Calculations on NiPtGe (Pnma) (compare: structure) with DFT (PBEsol) yield a volume in PBEsol of 13.36 Å³ per atom and a formation energy in PBEsol of -0.394 eV per atom.
With DFT (PBEsol), we obtain for BaNiSn3 (I4mm) (compare: mixture) a volume in PBEsol of 24.80 Å³ per atom and a formation energy in PBEsol of -0.534 eV per atom.
With DFT (PBEsol), we obtain for Ti7N8 (Fm-3m) (compare: mixture) a volume in PBEsol of 9.69 Å³ per atom and a formation energy in PBEsol of -1.775 eV per atom.
Calculations on Ti2ZnN MAX phase (compare: structure) with DFT (PBEsol) yield a volume in PBEsol of 12.75 Å³ per atom and a formation energy in PBEsol of -1.137 eV per atom.
Calculations on CaBeO2 (I-42d) (compare: mixture) with DFT (PBEsol) yield a volume in PBEsol of 10.02 Å³ per atom and a formation energy in PBEsol of -2.755 eV per atom.